Calculated properties

Q: What does r2SCAN give for hexagonal Pt2BiTe (#187)?
A: The states at the Fermi level per eV per atom of its element (Pt 5d) is 0.49, the states at the Fermi level per eV per atom of its element (Bi 6s) is 0.092, the states at the Fermi level per eV per atom of its element (Bi 6p) is 0.29, the states at the Fermi level per eV per atom of its element (Te 5s) is 0.027 and the states at the Fermi level per eV per atom of its element (Te 5p) is 0.73.

Q: What does r2SCAN give for monoclinic Y3Pd2Ga4 (#12)?
A: The colour CIELAB (L*) is 79, the colour CIELAB (a*) is 1, the colour CIELAB (b*) is 9 and the colour CIELAB (C*) is 9.